Compound	Case	Method	Remark	Height of P above the clean surface's top atoms [Å]	Distance from P to the nearest Ti [Å]	Distance from P to the nearest Si [Å]	Bader charge of P [e]
the transition state for diffusion of P into the Si/Ti-terminated TiSi(210) surface	axes b < c < a, 1.0 P atoms/nm², between its most stable site on the surface and that up to 2.15 Å deep	rev-vdW-DF2	the saddle leads to a state with a displaced host atom	-1.59	2.26	2.47	-1.32